Calculated properties

1. an O vacancy in amorphous In-Ga-Zn oxide (In:Ga:Zn = 1:1:2), 162-atom sample no. 2, Fermi level at the conduction band minimum, against ½O2: HSE06 (relaxed in HSE06) (remark: a learned potential made the glass; not checked against measurements) site-minimum formation energy, charge +2 2.26 eV, site-minimum formation energy, charge 0 2.57 eV
2. α-gallium mononitride, Cr_Ga, atoms exchanged with reservoirs of the pure elements: HSE06 (remark: a hybrid suits this metal reservoir poorly; not checked against measurements) ΔHf (EF = E_VBM + Eg/2) 0.78 eV, most stable charge state with the Fermi level at midgap 1 e, E_f(q = +1, EF = E_VBM) -0.83 eV, E_f(q = 0, EF = E_VBM) 1.19 eV, E_f(q = -1, EF = E_VBM) 4.18 eV
3. Ru(0001), with a full layer of H in fcc hollows, C atom (in CHF3, which has no bond to the surface; bonded to H and 3 F) of reacted CF3 (turned into CHF3 (with H from the slab, with no bond to the surface)), coverage 0.99 per nm²: PBEsol ΔSCF on r2SCAN+rVV10 geometries (remark: its lab check passed, but had no case like this; other products may be lower) C 1s XPS peak position on a Fermi-referenced binding-energy scale calibrated with one measured line 291.63 eV
4. an isolated pair of neutral Se and Ta atoms, lowest electronic state found, classical scattering by the repulsive part of the potential, by centre-of-mass energy: scalar-relativistic ωB97M-V (remark: not checked against measurements) momentum-transfer cross section at 100 eV 4.80 Å², momentum-transfer cross section at 300 eV 3.06 Å², momentum-transfer cross section at 1000 eV 1.71 Å², momentum-transfer cross section at 3000 eV 0.961 Å²
5. vacancy-compensated Ca-doped Pca2₁ HfO2, Ca on 3.12% of cation sites and vacancies on 1.56% of O sites, coherent with the (001) plane of the polar phase at +1% biaxial strain, in its own most stable orientation, one SQS supercell (Hf31CaO63): r2SCAN+rVV10 (remark: not checked against measurements) relative energy with respect to the ferroelectric Pca2_1 film -5.9 meV per formula unit
6. single F-for-O substitution in a low-density model of amorphous InGaZnO4 at 5.53 g/cm³, fourfold-coordinated O site, originally 1.82 Å from Zn, 1.90 Å from Ga, 2.21 and 2.49 Å from two In: DD-PBE0 (remark: a learned potential made the glass; not checked against measurements; one site in one model) ΔE_rxn of O vacancy filling (½F2 reference, charge 0 → +1, EF = EC, negative when favored) -3.47 eV, ΔE_rxn of O vacancy filling (½F2 reference, charge +2 → +1, EF = EC, negative when favored) -4.77 eV
7. a-SiO2 with an OH site density of 4.1 sites/nm², bis(ethylbenzene)molybdenum adsorbed on a full inhibitor layer of bis(dimethylamino)dimethylsilane (bound by SiMe2(NMe2)2 + H* → SiC4H12N* + C2H7N; 2.1 per nm²), less one molecule per cell,, slab cell with a surface area of 1.45 nm²: transition-state theory on ωB97M-V//r2SCAN+rVV10 (remark: not checked against measurements; one patch of a glass that a learned potential made; the reference layer relaxed to a lower form; the slab has a lower form; with estimated vibrations) Ea(molecular desorption, 250 °C) in the Arrhenius rate law 0.94 eV, log10 of the molecular desorption rate constant in s⁻¹ at 150 °C 7.2, log10 of the molecular desorption rate constant in s⁻¹ at 250 °C 9.4, log10 of the molecular desorption rate constant in s⁻¹ at 350 °C 10.8
8. amorphous Si3N4, surface groups: 4.3 NH2/nm² + 4.3 NH/nm², (ethylcyclopentadienyl)(pyrrolyl)ruthenium adsorbed on a full inhibitor layer of acetic acid (bound by AcOH + NH2* → C2H3O2* + NH3; 4.3 per nm²), 1.16 nm² periodic slab, gas held at 10 Pa: transition-state theory on r2SCAN+rVV10 (remark: not checked against measurements; one patch of a glass that a learned potential made; the slab has a lower form; with estimated vibrations) log10 of the equilibrium site occupancy (fraction of sites) by the intact molecule at 250 °C, neglecting reactions -6.6
9. near-interfacial V_O in an amorphous HfO2/InGa3Zn2O8 bilayer, both layers amorphous, 2.5 Å into the amorphous InGa3Zn2O8 from interface 1, total charge 0, reaction: the O vacancy + H2 → 2 H on its cations: r2SCAN + transition-state theory with a kT/h prefactor (remark: one path at one site in one model; not checked against measurements) log10(k_forward [s⁻¹]), ZPE included, at 125 °C -4.7, log10(k_forward [s⁻¹]), ZPE included, at 400 °C 2.7, log10(k_rev/s⁻¹) with zero-point energy correction at 125 °C -4.2, log10(k_rev/s⁻¹) with zero-point energy correction at 400 °C 3.0
10. lone Mg atom on a substrate-free pristine 1T-HfSe2 single layer, adsorption site, 48-atom periodic sheet: HSE06+rVV10 on r2SCAN+rVV10 geometries (remark: the spin state depends on the k-mesh) highest occupied molecular orbital (HOMO) energy with respect to the vacuum on the atom's side of the sheet -4.52 eV, LUMO energy relative to the vacuum level on the atom's side -4.28 eV
11. amorphous In-Ga-Zn oxide (In:Ga:Zn = 1:3:2), O atom (bonded to 3 Ga; 3.09 Å from the defect) at an O vacancy (charge +2; the missing O was bonded to 1 In, 1 Ga and 1 Zn; nearest metals In at 2.2 Å, Ga at 2.5 Å, Zn at 2.7 Å, Zn at 3.0 Å and Ga at 3.8 Å): HSE06 on r2SCAN geometries (remark: such values missed their lab check; a learned potential made the glass; includes a lasting rearrangement of the glass) NQCC C_Q for ¹⁷O 6.10 MHz
12. bare W(110), MoCl5 adsorbed, 1.13 nm² cell: RPBE//r2SCAN+rVV10 (remark: not checked against measurements; a lower, reacted state exists) E_ads of the molecule (negative = bound) -4.13 eV